MACE-MPA-0 (machine-learned potential) gives intermetallic CuPtAl2 [#47] (remark: doubtful: it relaxed to a cell whose proportions differ from the given one's by over 8%) a ΔH_f of -0.59 eV/atom. DFT (PBEsol) predicts that BaCaSi4 (barium calcium silicide) [#20] has a ΔH_f of -0.40 eV/atom.